Calculated properties

According to DFT-r2SCAN, Sc4CTeS (space group Imma) has a density of 3.725 g/cm3, an average nearest-neighbor distance ⟨dNN⟩ of 2.414 angstrom, an a of 7.354 angstrom, a cell parameter along the b axis of 10.74 angstrom, a lattice parameter c of 7.932 angstrom and an average distance from Te to its 6 nearest neighbors of 2.741 angstrom. At the DFT-HSE06 level, the Pb₃Zn₂S₅(010) surface (space group C2/m) (6.1 Å thick) shows a calculated energy band gap of 1.44 eV. At the PBEsol+D3(BJ) level, the Ba₄Bi₂O(100) surface (space group I4mm) (13.0 Å thick) shows a calculated energy band gap of 0.00 eV. According to HISS, a nanosheet of VSnS₄ (space group Pmn2₁) (2L) has a magnetization M of 0.17 μB per atom. At the BLYP+D3 level, a neutral Hᵢ center in In₃Al₂NP₄ (space group Cm) (relative to the pure elements, supercell of 30 atoms) (remark: doubtful: it includes the strain energy of another functional's geometry) shows a defect formation energy of 0.66 eV. According to PET-OMAD-S (machine-learned potential), the (11-20) surface of Zr2AlN (space group R-3m) (8.0 Å film) has a surface energy σ of 2.01 J m⁻². According to DFT-PBEsol, a neutral V_O center (next to 1 Co, 1 Fe and 2 Ni) in CoFeNiO₄ (space group Imma) (relative to the pure elements, supercell of 28 atoms) (remark: doubtful) has a defect formation energy of 3.41 eV. At the vdW-DF2 level, the Si₂CSn(100) surface (space group Fmm2) (5.5 Å thick) shows a calculated energy band gap of 0.40 eV. According to DFT-PBEsol, a neutral V_P center (site 1 of 3) in Y₂RuNi₃P₄ (space group P4̄m2) (30 atoms per supercell) has an electronic density of states near the Fermi level (within about 0.4 eV) of 0.503 states/eV per atom. At the r²SCAN+rVV10 level, the (001) surface of FeZn2 (space group Cmcm) (8.4 Å film) shows an electron work function of 4.72 eV. According to r²SCAN+rVV10, Ti2WRh (space group P4/mmm) has an electronic density of states near the Fermi level (within about 0.2 eV) of 0.607 states/eV per atom and an avg. Fermi velocity vF of 4.240 10⁵ m/s. According to rVV10, a sheet of Na2ZrCl6 (space group R-3) (3 layers) has an E_vac − E_CBM of 4.52 eV. According to HSE06+D3, Hf₃ZrS₈ (space group R3̄m) has a volume of 23.3 Å³/atom. According to DFT-HSE06, the (100) surface of Au8Ga3Sn2 (space group C2/m) (13.4 Å film) (remark: doubtful: it includes the strain energy of another functional's geometry) has a surface energy σ of 0.70 J m⁻². According to AM05, a neutral Hᵢ center in RhPd₃Te₆ (space group R3) (30 atoms per supercell) has an electronic density of states near the Fermi level (within about 0.4 eV) of 0.523 states/eV per atom. At the SOGGA11 level, a neutral V_Au center (site 4 of 4) in Au₃CuSn₄ (space group P3̄m1) (relative to the pure elements, supercell of 48 atoms) (remark: doubtful: it includes the strain energy of another functional's geometry) shows a defect formation energy of 0.43 eV. At the r²SCAN+rVV10+SOC level, a neutral V_Sc center in ScTiPd₂ (space group P4/mmm) (32 atoms per supercell) shows an electronic density of states near the Fermi level (within about 0.4 eV) of 0.942 states/eV per atom. According to DFT-PBEsol, Ga substituting for Al in Ce3AlC (space group R-3m) (1 in 7) has an electronic density of states near the Fermi level (within about 0.4 eV) of 2.835 states/eV per atom, a degree of spin polarisation around EF of 24.90 %, a total magnetic moment per cell of 8.492 μB and a largest local spin magnetic moment μ_spin of 0.312 μB. According to DFT (LDA), the K₅AuCl₄(110) surface (space group C2/m) (12.6 Å thick) has an IP of 5.45 eV. Experiment gives Ba2NiF6 (tetragonal, I4/mmm) an ordered moment of 1.9 μB (for Ni, 4.2 K). According to mBJ, Ba₂NiF₆ (space group P3̄m1) has a largest local spin magnetic moment μ_spin of 1.844 μB. At the DFT-r2SCAN level, a film, in (101̄1) orientation, of VB₂ (thickness of about 8 Å, with substitution of the outermost V by Ti) shows an electron work function of 4.36 eV. According to SCAN+rVV10, a neutral V_Zn center in Mg₃ZnO₄ (space group C2/m) (32 atoms per supercell) has a total magnetic moment per cell of 2 μB and a largest local spin magnetic moment μ_spin of 0.272 μB. According to DFT-r2SCAN, a film, in (112̄0) orientation, of Ni₃GeSi (thickness: approx. 8 Å, indexing: ordered cell, substitution: Pd for outermost Ge) has an electronic density of states near the Fermi level (within about 0.2 eV) of 0.722 states/eV per atom. At the r²SCAN+D3(BJ) level, a Se_Ta center (site 2 of 2) in 6R-TaS₂ (on 1 of 8 sublattice sites) shows an electronic density of states near the Fermi level (within about 0.4 eV) of 0.380 states/eV per atom.